DFT results

DFT-r2SCAN run on Cd2Zn2S3Se [Fmm2], Te substituting for S (site 2 of 2), 1 in 12 finished: ΔE_sub = 1.0 eV
DFT-PBEsol run on perovskite YTiO₃, point defect W_Ti, 1-in-8 replacement (remark: doubtful) finished: ΔE_sub = 4.6 eV
DFT (LDA) run on ZrSn3S4Se4 [C2/m], As substituting for S (next to 3 Sn), 1 in 8 (remark: doubtful: it includes the strain energy of another functional's geometry) finished: ΔE_sub = 1.5 eV
DFT-r2SCAN run on Ca₂AgAl₇ [P4mm], point defect Pb_Ag, 1-in-4 replacement (remark: doubtful) finished: ΔE_sub = 1.0 eV
WC run on NaC [Immm], point defect Mg_Na, 1-in-16 replacement (remark: doubtful: it includes the strain energy of another functional's geometry) finished: ΔE_sub = 0.9 eV
DFT-r2SCAN run on gamma-Ti₃O₅, point defect Cd_Ti (site 1 of 2), 1-in-12 replacement finished: ΔE_sub = 3.7 eV
DFT-HSE06 run on Ir2Ni3Cu3Al8 [P4mm], Zn substituting for Cu (next to 8 Al, 1 Cu and 5 Ir), 1 in 6 finished: ΔE_sub = 0.7 eV
DFT-HSE06 run on GeSi₂ [Pmna], point defect B_Si (next to 4 Si), 1-in-16 replacement (remark: doubtful: it includes the strain energy of another functional's geometry) finished: ΔE_sub = 1.1 eV
DFT-r2SCAN run on Sr₆ZnIn [C2/m], point defect Y_Sr (12-fold site), 1-in-24 replacement finished: ΔE_sub = 0.9 eV
optB86b-vdW run on Na₃GaI₄ [I4/mmm], point defect Sn_Ga, 1-in-4 replacement (remark: doubtful: it includes the strain energy of another functional's geometry) finished: ΔE_sub = 1.3 eV
DFT-r2SCAN run on V2CoPd [P4/mmm], Cd substituting for Pd, 1 in 8 finished: ΔE_sub = 1.2 eV
DFT-r2SCAN run on trigonal LuH₃, point defect Ba_Lu, 1-in-6 replacement finished: ΔE_sub = 3.9 eV
DFT-HSE06 run on Mg₃Cd₃Zn₂Se₈ [P4̄], point defect Hg_Cd (site 2 of 2), 1-in-6 replacement finished: ΔE_sub = 0.9 eV
r²SCAN+SOC run on L12 TiRh₃, point defect Ga_Ti, 1-in-8 replacement (remark: doubtful: it includes the strain energy of another functional's geometry) finished: ΔE_sub = 1.3 eV
DFT-PBEsol run on Cd₃Hg₃S₂Te₄ [Pm], point defect Cl_Te (site 3 of 4), 1-in-8 replacement finished: ΔE_sub = -0.4 eV
r²SCAN+SOC run on SrPd4Si [Pmma], Ba substituting for Sr, 1 in 4 finished: ΔE_sub = 0.4 eV
N12 run on AuGa5Te8 [C2], I substituting for Te (site 2 of 4), 1 in 16 (remark: doubtful) finished: ΔE_sub = 0.4 eV
MACE-MPA-0+D3(BJ) (machine-learned potential) run on 1T-TiS2 [P-3m1], Lu substituting for Ti, 1 in 9 finished: ΔE_sub = -0.5 eV
DFT-r2SCAN run on Hf₃ZrC₃N [Cm], point defect O_N (next to 3 Hf and 3 Zr), 1-in-6 replacement finished: ΔE_sub = -1.8 eV
r²SCAN+SOC run on PdNiGa [P4/nmm], point defect Al_Ga, 1-in-8 replacement (remark: doubtful: it includes the strain energy of another functional's geometry) finished: ΔE_sub = -0.4 eV
DFT (LDA) run on RhPtSi [F-43m], Al substituting for Pt, 1 in 8 finished: ΔE_sub = 0.6 eV
HSE06+D3(BJ) run on In₅Ga₃Te₄Se₄ [P3m1], point defect As_Se (site 2 of 4), 1-in-12 replacement (remark: doubtful: it includes the strain energy of another functional's geometry) finished: ΔE_sub = 1.4 eV
DFT-HSE06 run on Mg₃TiRh₄ [P4/mmm], point defect Pd_Rh, 1-in-16 replacement finished: ΔE_sub = -0.3 eV
r²SCAN+SOC run on ScAu₂AgGa₂ [P3̄m1], point defect Zr_Sc, 1-in-6 replacement (remark: doubtful: it includes the strain energy of another functional's geometry) finished: ΔE_sub = 0.5 eV
OFR2 run on MgPd₂Ga [P4/mmm], point defect Cd_Ga, 1-in-8 replacement (remark: doubtful: it includes the strain energy of another functional's geometry) finished: ΔE_sub = 0.4 eV
DFT-HSE06 run on In₂Al₂NP₃ [Pmm2], point defect C_P (site 1 of 2), 1-in-12 replacement (remark: doubtful: it includes the strain energy of another functional's geometry) finished: ΔE_sub = 2.9 eV
DFT-r2SCAN run on TiW₂AlC₂ [P6₃/mmc], point defect Si_Al, 1-in-8 replacement finished: ΔE_sub = 0.9 eV
vdW-DF2 run on La₂Pt₃As [Fmmm], point defect Zn_As, 1-in-6 replacement (remark: doubtful: it includes the strain energy of another functional's geometry) finished: ΔE_sub = 0.6 eV
vdW-DF2 run on Li₂NiO₆I [R3], point defect Co_Ni, 1-in-4 replacement (remark: doubtful: it includes the strain energy of another functional's geometry) finished: ΔE_sub = -1.0 eV
rVV10 run on TiGeTe₄ [Cmc2₁], point defect P_Te (site 4 of 4), 1-in-24 replacement finished: ΔE_sub = 0.4 eV
DFT-r2SCAN run on Ba₃NiO₄ [R3̄c], point defect Lu_Ba, 1-in-12 replacement finished: ΔE_sub = -1.1 eV
DFT-PBEsol run on Ba₂VN₃ [Cmce], point defect P_N (site 2 of 3), 1-in-12 replacement finished: ΔE_sub = 0.9 eV